Q: What does r²SCAN give for BaIr2GaAs [No. 107]?
A: The reflectance (450 nm) is 42 %, the reflectance (550 nm) is 42 %, the reflectance (633 nm) is 44 % and the reflectance (650 nm) is 46 %.

Task: estimate the r²SCAN result for LaIrSn3 [No. 31].
Answer: reflectance (450 nm) 50 %, reflectance (550 nm) 50 %, reflectance (633 nm) 50 % and reflectance (650 nm) 51 %

Task: estimate the r²SCAN result for Mg5Rh2Zn5 [C2/m].
Answer: reflectance (450 nm) 57 %, reflectance (550 nm) 65 %, reflectance (633 nm) 61 % and reflectance (650 nm) 59 %

Q: What does r²SCAN give for CaTiRh [No. 129]?
A: The reflectance (450 nm) is 46 %, the reflectance (550 nm) is 38 %, the reflectance (633 nm) is 47 % and the reflectance (650 nm) is 51 %.

Task: estimate the r²SCAN result for Pu3Ga [No. 221].
Answer: reflectance (450 nm) 59 %, reflectance (550 nm) 60 %, reflectance (633 nm) 63 % and reflectance (650 nm) 63 %

Q: What does r²SCAN give for Ca8Mg2In [No. 44]?
A: The reflectance (450 nm) is 62 %, the reflectance (550 nm) is 61 %, the reflectance (633 nm) is 65 % and the reflectance (650 nm) is 66 %.

Q: What does r²SCAN give for TiPd2Au3 [No. 11]?
A: The reflectance (450 nm) is 61 %, the reflectance (550 nm) is 64 %, the reflectance (633 nm) is 61 % and the reflectance (650 nm) is 60 %.

Q: What does r²SCAN give for Nb3B4 [Immm]?
A: The reflectance (450 nm) is 49 %, the reflectance (550 nm) is 50 %, the reflectance (633 nm) is 51 % and the reflectance (650 nm) is 52 %.